[r²SCAN+rVV10] bare, unpassivated (1̄11) surface of the monoclinic polymorph of ZrO₂, surface Zr atom (bonded to H and 6 O; 0.9 Å below the adsorbate-free surface's top heavy atom; one of 2 alike) beside intact adsorbed SiH4, adsorbed at a surface density of 0.75 × 10¹⁴ per cm² (remark: at best metastable, as a reacted form is lower): r(Zr-H) = 2.05 Å, Zr-O bond length (min) = 2.07 Å, largest bond length d(Zr–O) = 2.22 Å